Simulation summary

ZnCo4Si3 in R3 by r2SCAN → shear modulus 122 GPa, Young's modulus 307 GPa
Rh5BaP3 in Cmcm by r2SCAN → bulk modulus 166 GPa